Simulation summary

With G₀W₀@HSE06, we obtain for KSi2P3 [C2/c] (on the r2SCAN structure) a computed band gap of 2.13 eV.

Experimentally, CaSe (Fm-3m) has a = 5.91 Å (host lattice for dilute Eu2+ doping). Calculations on rocksalt CaSe [Fm-3m] with PBE+D3 yield a lattice constant a of 5.870 Å.